DFT results

We ran DFT (r2SCAN) on NaIO3 (Pnma) and found that its elastic constant (C11) is 68.4 GPa, its elastic constant (C12) is 17.4 GPa, its elastic constant (C13) is 16.7 GPa, its elastic constant (C22) is 43.9 GPa, its elastic constant (C23) is 30.2 GPa and its elastic constant (C33) is 73.7 GPa.
We ran DFT (r2SCAN) on orthorhombic Li3PS4 (lithium orthothiophosphate) (Pmn21) and found that its elastic constant (C44) is 13.5 GPa, its elastic constant (C55) is 16.7 GPa and its elastic constant (C66) is 14.9 GPa.
When hexagonal ZrCo3B2 (P6/mmm) is calculated with DFT (r2SCAN), the elastic constant (C11) is 473 GPa, the elastic constant (C12) is 108 GPa, the elastic constant (C13) is 214 GPa, the elastic constant (C33) is 349 GPa and the elastic constant (C44) is 170 GPa.
We ran DFT (r2SCAN) on orthorhombic TaNb3Ga2 (Cmmm) and found that its elastic constant (C11) is 204 GPa, its elastic constant (C12) is 144 GPa, its elastic constant (C13) is 184 GPa, its elastic constant (C22) is 266 GPa, its elastic constant (C23) is 119 GPa and its elastic constant (C33) is 206 GPa.